Calculated properties

| formula | symmetry | system | functional | remark | result |
|---|---|---|---|---|---|
| Ag2HgSnTe4 | No. 121 | - | r2SCAN+rVV10 | with most of the surface rearranged | elongation ratio of the Wulff shape 1; particle flatness (Wulff model) 1.14; dominant facet family's share of the equilibrium crystal shape (ECS) area 49 %; weighted surface energy γ̄ (Wulff shape) 0.36 J/m2; ΔEf (5 nm particle) -0.044 eV/atom; Wadell sphericity of the Wulff polyhedron 0.93 |
| AgHg2AlTe4 | No. 121 | - | r2SCAN | - | calculated density 6.57 g cm⁻³; formation energy ΔEcp relative to the most competing phases 3 meV per atom; atomisation energy per atom 2.37 eV/atom |
| FeB-type LaSi | No. 62 | elements: metals | r2SCAN | another defect is cheaper | lowest formation energy of an AB + BA antisite defect pair 5.10 eV |
| Y2Si2O7 | C2 | - | PBEsol | - | net spin moment 0.0 μB per atom |